Calculated properties

monoclinic Cs4 Se5 Te1 (space group Cm, no. 8) / revPBE (remark: doubtful: it includes the strain energy of another functional's geometry) / ΔE_mix vs. Cc Cs₂Te₃ and Cc Cs₂Se₃: -20.18 meV atom⁻¹